Calculated properties

HSE06 gives an O vacancy in the near-interface region of the SiO₂/4H-SiC stack with polar interfaces, model 3 (amorphous SiO₂ on 4H-SiC(000-1) (C face), interface no. 2, 4.4 Å from the interface into the SiO₂, site with 2 Si nearest neighbours) (remark: one site in one model) a total spin magnetization in charge state +1 of 1 Bohr magnetons, a shortest distance between Si atoms on opposite sides of the vacancy, charge state +1 of 3.62 Å and a maximum on-site spin moment from Hirshfeld partitioning, on Si, charge state +1 of 0.68 Bohr magnetons.
HSE06 predicts that substitutional N on an O site with added H near the amorphous HfO₂/amorphous InGaZn₄O₇ interface (d_int = 2.7 Å (in a-InGaZn₄O₇, from interface #1)) (remark: one site in one model; the passivant doesn't stay bonded at the defect; its depth differs with its charge) has a total spin magnetization in charge state +4 of 0.00 Bohr magnetons.
HSE06 predicts that a regular N atom (as a self-trapping site) near the interface of SiO2 on Si3N4 (within a-Si₃N₄, 3.1 Å beyond interface 1, first shell of 3 Si) (remark: one site in one model) has a total spin magnetization in charge state -1 of 1 Bohr magnetons and a maximum on-site spin moment from Hirshfeld partitioning, on Si, charge state -1 of 0.51 Bohr magnetons.
HSE06 gives an O vacancy in the interfacial region of orthorhombic Hf₀.₅Zr₀.₅O₂(100) on amorphous Al₂O₃ (site 2.1 Å inside orthorhombic Hf₀.₅Zr₀.₅O₂, counted from interface 1, coordinated to 2 Hf and 1 Zr) (remark: one site in one model) a total spin magnetization in charge state -2 of 0.00 Bohr magnetons and a shortest Zr-Hf internuclear distance across the vacancy with the defect in charge state -2 of 3.26 Å.